Computed values

zinc telluride (ZnTe) (F-43m, no. 216), Zn-site Ga, 3.7% Ga by r2SCAN (remark: doubtful) -> net spin moment of the cell 0.250 μB, largest spin moment on one atom 0.059 μB